1. monoclinic Cs2SnP2Se6 (No. 14): PBEsol computed minimum direct energy gap 1.71 eV [experimental value: band gap 2.06 eV (monoclinic)]